Calculations on the neutral Si vacancy in Sr5Si2Se (P4/mmm) (32-atom cell, chemical potentials of the pure elements) with AM05 (remark: doubtful: it includes the strain energy of another functional's geometry) yield a formation energy of 0.95 eV. With PBEsol, we obtain for the (100) surface of tetragonal HfO2 (film thickness 14.2 Å) a mean distance to the nearest neighbour of 2.024 Å, a distance between the film's outermost nuclei of 13.01 Å and a shortest distance between two atoms of 1.988 Å.